Compound & Symmetry & Theory & Lowest optical phonon at the zone centre (negative if imaginary) [cm⁻¹] \\
\hline
NiZn$_{2}$Al$_{6}$ & P$\bar{6}$2m, hexagonal & HSE06 & 85.58 \\